First-principles data

According to r2SCAN, Cs5InC3N6 (P1) has a magnetic moment of 0.00 μB/atom. At the r2SCAN level, the praseodymium tantalum nitride Pr3Ta3N8 (P21/c) (remark: 4f moments left out) shows a magnetic moment of 0.00 μB/atom. At the HSE06 level, MgThPN (P4/nmm) shows a magnetic moment of 0.00 μB/atom. According to r2SCAN, GaSbO3 (R-3) has a magnetic moment of 0.00 μB/atom.